formula & symmetry & case & theory & remark & result \\
\hline
SrZn2O3 & Immm & -4.5% biaxial strain in the (001) plane & MACE-MPA-0 (machine-learned potential) & - & strain-induced change in total energy 32.95 meV atom⁻¹; average in-plane stress (tensile positive) -9.366 GPa \\
Be2SnGeAs4 & I-4 & +1% biaxial strain in the (001) plane & r2SCAN & - & strain-induced change in total energy 1.753 meV atom⁻¹; average in-plane stress (tensile positive) 1.315 GPa \\
GaCu₂BTe₄ & #82 & +1% uniaxial strain along [100] & PBEsol & - & strain-induced change in total energy 0.455 meV atom⁻¹; σ (uniaxial, tension positive) 0.617 GPa \\
HgCd₃S₂Se₂ & #160 & +3% biaxial strain in the (10-10) plane & optB88-vdW & - & strain-induced change in total energy 9.978 meV atom⁻¹; average in-plane stress (tensile positive) 1.873 GPa \\
10H-ZnS & P63mc & -0.8% biaxial strain in the (0001) plane & r2SCAN & - & strain-induced change in total energy 1.278 meV atom⁻¹; average in-plane stress (tensile positive) -1.324 GPa \\
KNaTl2I4 & P2/m & +1.5% uniaxial strain along [100] & r2SCAN & - & strain-induced change in total energy 0.360 meV atom⁻¹; σ (uniaxial, tension positive) 0.188 GPa \\
AlB₂N₃ & #36 & +3% biaxial strain in the (001) plane, other dimensions held & PBEsol & - & strain-induced change in total energy 29.94 meV atom⁻¹; average in-plane stress (tensile positive) 21.07 GPa \\
dihafnium sulfide (Hf₂S) & #194 & -1.2% uniaxial strain along [11-20] & r2SCAN & - & strain-induced change in total energy 1.431 meV atom⁻¹; σ (uniaxial, tension positive) -1.994 GPa \\
9R-BaRuO3 & R-3m & -0.8% uniaxial strain along [0001] & HSE12s+SOC & - & strain-induced change in total energy 0.627 meV atom⁻¹; σ (uniaxial, tension positive) -1.812 GPa \\
Se₄O₉ & #148 & -2% biaxial strain in the (0001) plane & MACE-MPA-0+D3(BJ) (machine-learned potential) & - & strain-induced change in total energy 3.779 meV atom⁻¹; average in-plane stress (tensile positive) -2.415 GPa \\
B8 magnesium telluride & - & -1.5% biaxial strain in the (11-20) plane & PBEsol & - & strain-induced change in total energy 3.315 meV atom⁻¹; average in-plane stress (tensile positive) -1.386 GPa \\
pyrite-type platinum dinitride & - & +2.4% biaxial strain in the (001) plane & r2SCAN+D3(BJ)-ATM & - & strain-induced change in total energy 26.05 meV atom⁻¹; average in-plane stress (tensile positive) 17.51 GPa \\
SnCu₂Te₃ & #44 & +2% biaxial strain in the (010) plane & HSE12s & - & strain-induced change in total energy 6.565 meV atom⁻¹; average in-plane stress (tensile positive) 1.755 GPa \\
Ca3SnSe4 & P4/mmm & -2.4% biaxial strain in the (001) plane, other dimensions held & AM05 & - & strain-induced change in total energy 14.39 meV atom⁻¹; average in-plane stress (tensile positive) -3.929 GPa \\
MgCa₄Te₅ & #71 & +2% biaxial strain in the (001) plane, other dimensions held & PBEsol & - & strain-induced change in total energy 7.159 meV atom⁻¹; average in-plane stress (tensile positive) 1.821 GPa \\
iridium (Ir) & - & +1.6% uniaxial strain along [110] & MEAM (force field) & - & strain-induced change in total energy 6.199 meV atom⁻¹; σ (uniaxial, tension positive) 8.563 GPa \\
Rh3Ir & Pm-3m & -1.5% uniaxial strain along [001] & PET-OMat-S (machine-learned potential) & - & strain-induced change in total energy 3.184 meV atom⁻¹; σ (uniaxial, tension positive) -4.814 GPa \\
GaAlSb₂O₈ & #3 & +0.5% biaxial strain in the (001) plane & PET-OMat-S (machine-learned potential) & - & strain-induced change in total energy 0.560 meV atom⁻¹; average in-plane stress (tensile positive) 1.664 GPa \\
pyrite-type tin(IV) oxide & #205 & -0.5% uniaxial strain along [111] & N12 & - & strain-induced change in total energy 0.314 meV atom⁻¹; σ (uniaxial, tension positive) -1.502 GPa \\
rock-salt GaN & Fm-3m & +1.5% biaxial strain in the (110) plane & LDA & - & strain-induced change in total energy 7.091 meV atom⁻¹; average in-plane stress (tensile positive) 8.012 GPa \\
CaWO4 & I41/a & -2% uniaxial strain along [001] & MACE-MPA-0 (machine-learned potential) & - & strain-induced change in total energy 1.478 meV atom⁻¹; σ (uniaxial, tension positive) -1.744 GPa \\
3C-carborundum & - & +3% biaxial strain in the (111) plane & PET-OMat-S (machine-learned potential) & - & strain-induced change in total energy 30.36 meV atom⁻¹; average in-plane stress (tensile positive) 14.56 GPa \\
copper selenophosphate (Cu₃PSe₄) & #215 & +1% biaxial strain in the (001) plane, other dimensions held & SevenNet-l3i5 (machine-learned potential) & - & strain-induced change in total energy 1.747 meV atom⁻¹; average in-plane stress (tensile positive) 1.307 GPa \\
Li₃Cl₂At & #44 & +1.2% biaxial strain in the (001) plane & PBEsol & - & strain-induced change in total energy 0.194 meV atom⁻¹; average in-plane stress (tensile positive) 0.104 GPa \\
antiperovskite Mg₃NSb & - & +0.8% biaxial strain in the (001) plane & r2SCAN & - & strain-induced change in total energy 1.102 meV atom⁻¹; average in-plane stress (tensile positive) 1.385 GPa \\
Cd₄HgSeTe₄ & #160 & -0.75% biaxial strain in the (0001) plane & r2SCAN & - & strain-induced change in total energy 0.888 meV atom⁻¹; average in-plane stress (tensile positive) -0.562 GPa \\
ZnRuBa₂O₆ & #225 & +2% uniaxial strain along [111] & CHGNet 0.3.0 (machine-learned potential) & not the ground state & strain-induced change in total energy 2.097 meV atom⁻¹; σ (uniaxial, tension positive) 2.495 GPa \\
zinc-blende CdS & F-43m & -1% biaxial strain in the (110) plane & r2SCAN-L & - & strain-induced change in total energy 1.479 meV atom⁻¹; average in-plane stress (tensile positive) -0.815 GPa \\
HgAcO₆I & #149 & +3% biaxial strain in the (0001) plane & r2SCAN & - & strain-induced change in total energy 18.18 meV atom⁻¹; average in-plane stress (tensile positive) 6.137 GPa \\
GaAl3N4 & C2/m & -1% biaxial strain in the (001) plane & PBEsol & - & strain-induced change in total energy 3.091 meV atom⁻¹; average in-plane stress (tensile positive) -5.725 GPa \\
Al₄AuPt₅Ca₂ & #65 & +0.75% uniaxial strain along [001] & r2SCAN & - & strain-induced change in total energy 0.749 meV atom⁻¹; σ (uniaxial, tension positive) 1.754 GPa \\
hexagonal-diamond germanium & #194 & +2.4% biaxial strain in the (0001) plane, other dimensions held & Tersoff (force field) & - & strain-induced change in total energy 15.04 meV atom⁻¹; average in-plane stress (tensile positive) 4.204 GPa \\